DFT results

compound; case; method; remark; average formation energy per adsorbate with respect to CH4 and H2 gases, 1.0 adsorbates/nm² [eV]; average formation energy per adsorbate with respect to CH4 and H2 gases, 2.0 adsorbates/nm² [eV]; average formation energy per adsorbate with respect to CH4 and H2 gases, 2.9 adsorbates/nm² [eV]; average formation energy per adsorbate with respect to CH4 and H2 gases, 3.9 adsorbates/nm² [eV]; average formation energy per adsorbate with respect to CH4 and H2 gases, 4.9 adsorbates/nm² [eV]; average formation energy per adsorbate with respect to CH4 and H2 gases, 5.9 adsorbates/nm² [eV]
CH3CH(CH2)CH3-covered Al/Ir-terminated IrAl(110); lateral cell area: 1.02 nm²; r²SCAN+rVV10//rev-vdW-DF2; not checked against measurements; 2.30; 2.19; 2.21; 2.19; 2.46; 2.94